Computed values

r²SCAN+rVV10 gives C20H26N4 (space group P-1) a ratio of bulk to shear moduli (K/G) of 2.40, a longitudinal wave speed cL of 3.93 km s⁻¹, a shear wave velocity of 2.03 km s⁻¹, an average elastic wave velocity vm of 2.28 km s⁻¹, a Debye temperature TD of 334 K and a minimum lattice thermal conductivity of 1.1 W/mK.
r²SCAN gives TlNa3O2 (space group Pnma, No. 62) a ratio of bulk to shear moduli (K/G) of 1.51, a longitudinal wave speed cL of 4.00 km s⁻¹, a shear wave velocity of 2.37 km s⁻¹, an average elastic wave velocity vm of 2.63 km s⁻¹, a Debye temperature TD of 304 K and a minimum lattice thermal conductivity of 0.74 W/mK.
r²SCAN+U gives MnCs3F7 (space group P4/mbm, No. 127) a ratio of bulk to shear moduli (K/G) of 2.41, a longitudinal wave speed cL of 3.03 km s⁻¹, a shear wave velocity of 1.57 km s⁻¹, an average elastic wave velocity vm of 1.76 km s⁻¹, a Debye temperature TD of 193 K and a minimum lattice thermal conductivity of 0.47 W/mK.
r²SCAN gives LaAg2GaSn (space group P4/nmm) (remark: metallic, and in good metals electrons carry most of the heat) a ratio of bulk to shear moduli (K/G) of 2.72, a longitudinal wave speed cL of 3.85 km s⁻¹, a shear wave velocity of 1.91 km s⁻¹, an average elastic wave velocity vm of 2.15 km s⁻¹, a Debye temperature TD of 225 K and a minimum lattice thermal conductivity of 0.53 W/mK.
r²SCAN predicts that Pd4Mg8Sr (space group I4/mmm, No. 139) (remark: metallic, and in good metals electrons carry most of the heat) has a ratio of bulk to shear moduli (K/G) of 2.68, a longitudinal wave speed cL of 4.65 km s⁻¹, a shear wave velocity of 2.32 km s⁻¹, an average elastic wave velocity vm of 2.60 km s⁻¹, a Debye temperature TD of 287 K and a minimum lattice thermal conductivity of 0.71 W/mK.
r²SCAN predicts that silver selenite (space group P21/c, No. 14) has a ratio of bulk to shear moduli (K/G) of 5.42, a longitudinal wave speed cL of 2.95 km s⁻¹, a shear wave velocity of 1.13 km s⁻¹, an average elastic wave velocity vm of 1.29 km s⁻¹, a Debye temperature TD of 157 K and a minimum lattice thermal conductivity of 0.49 W/mK.
r²SCAN predicts that Zn4Pd3MgSr2 (space group P-4m2, No. 115) (remark: metallic, and in good metals electrons carry most of the heat) has a ratio of bulk to shear moduli (K/G) of 3.50, a longitudinal wave speed cL of 3.82 km s⁻¹, a shear wave velocity of 1.74 km s⁻¹, an average elastic wave velocity vm of 1.96 km s⁻¹, a Debye temperature TD of 213 K and a minimum lattice thermal conductivity of 0.54 W/mK.
r²SCAN gives orthorhombic calcium zirconate (space group Pnma, No. 62) a ratio of bulk to shear moduli (K/G) of 1.75, a longitudinal wave speed cL of 7.90 km s⁻¹, a shear wave velocity of 4.50 km s⁻¹, an average elastic wave velocity vm of 5.00 km s⁻¹, a Debye temperature TD of 635 K and a minimum lattice thermal conductivity of 1.7 W/mK.
r²SCAN+rVV10 predicts that C3H4CdIN3S (space group P21/c, No. 14) has a ratio of bulk to shear moduli (K/G) of 2.15, a longitudinal wave speed cL of 2.57 km s⁻¹, a shear wave velocity of 1.38 km s⁻¹, an average elastic wave velocity vm of 1.54 km s⁻¹, a Debye temperature TD of 185 K and a minimum lattice thermal conductivity of 0.48 W/mK.
r²SCAN+rVV10 gives SnAu2AgTe4 (space group I-42m, No. 121) (remark: metallic, and in good metals electrons carry most of the heat) a ratio of bulk to shear moduli (K/G) of 4.69, a longitudinal wave speed cL of 3.07 km s⁻¹, a shear wave velocity of 1.25 km s⁻¹, an average elastic wave velocity vm of 1.42 km s⁻¹, a Debye temperature TD of 133 K and a minimum lattice thermal conductivity of 0.31 W/mK.
r²SCAN predicts that AlCo5Zr2B2 (space group P4/mbm, No. 127) (remark: metallic, and in good metals electrons carry most of the heat) has a ratio of bulk to shear moduli (K/G) of 1.70, a longitudinal wave speed cL of 6.92 km s⁻¹, a shear wave velocity of 3.97 km s⁻¹, an average elastic wave velocity vm of 4.41 km s⁻¹, a Debye temperature TD of 582 K and a minimum lattice thermal conductivity of 1.6 W/mK.
r²SCAN gives Pd2CaF11 (space group I4/mcm, No. 140) a ratio of bulk to shear moduli (K/G) of 2.27, a longitudinal wave speed cL of 4.91 km s⁻¹, a shear wave velocity of 2.59 km s⁻¹, an average elastic wave velocity vm of 2.89 km s⁻¹, a Debye temperature TD of 357 K and a minimum lattice thermal conductivity of 0.97 W/mK.